cobalt (0001) (P6_3/mmc)/silicon (111) (Fd-3m) | r²SCAN+rVV10 (remark: this method failed a lab check: work of separation) | interface separation energy: 3.50 J/m2